Formula; Space group; Theory; Shear modulus [GPa]; Young's modulus E [GPa]
GdAg₁₂Cd₅AlSn₅Te₁₂Se₁₂; #5; r2SCAN+rVV10; 12; 34